{"formula": "Cr3Ge", "sg": "No. 221", "case": "-2.25% (111) biaxial strain, out-of-plane dimension fixed", "xc": "PBE", "density of states within about 0.2 eV of the Fermi energy [states/eV per atom]": 1.298, "mean carrier speed at the Fermi energy [10⁵ m/s]": 2.444, "strain energy [meV atom⁻¹]": 19.16, "mean in-plane stress (negative in compression) [GPa]": -12.21}